crystal, space group, case, method, calculated band-gap energy [eV]
YScSi2O7, C2, +1.2% biaxial strain in the (001) plane, HSE03, 6.29